First-principles data

Q: What does PBEsol give for a 2D slab of GeAsSe (strained +1% along both in-plane axes)?
A: The lowest Γ-point phonon frequency excluding acoustic modes (imaginary reported as negative) is 24.85 1/cm.

Task: estimate the PET-MAD-S 1.6 (machine-learned potential) result for BaCuSeF (P4/nmm).
Answer: lowest Γ-point phonon frequency excluding acoustic modes (imaginary reported as negative) 47.84 1/cm

Task: estimate the GFN1-xTB (tight binding) result for wurtzite boron arsenide.
Answer: lowest Γ-point phonon frequency excluding acoustic modes (imaginary reported as negative) 127.9 1/cm

Q: What does EAM (force field) give for PtNiCu2 (C2/m)?
A: The lowest Γ-point phonon frequency excluding acoustic modes (imaginary reported as negative) is 97.18 1/cm.

Q: What does PBEsol give for γ-Ge3N4 (Fd-3m) (+1.5% biaxial strain in the (001) plane, other dimensions held)?
A: The lowest Γ-point phonon frequency excluding acoustic modes (imaginary reported as negative) is 138.7 1/cm.

Task: estimate the PBE result for ordered Ga0.5Al0.5As (P-4m2) (constrained to the GaAlP2 lattice).
Answer: lowest Γ-point phonon frequency excluding acoustic modes (imaginary reported as negative) 62.66 1/cm and relative permittivity ε_r (electronic contribution, averaged over directions) 10.45

Task: estimate the PBEsol result for orthorhombic perovskite rubidium niobate (-4.5% (001) biaxial strain, out-of-plane dimension fixed).
Answer: lowest Γ-point phonon frequency excluding acoustic modes (imaginary reported as negative) 173.3 1/cm, relative permittivity ε_r (electronic contribution, averaged over directions) 5.599 and long-wavelength index of refraction (isotropic average) 2.366

Q: What does PBEsol give for hexagonal diamond silicon (P6_3/mmc) (+2.4% [0001] uniaxial strain, lateral dimensions fixed)?
A: The lowest Γ-point phonon frequency excluding acoustic modes (imaginary reported as negative) is 104.7 1/cm.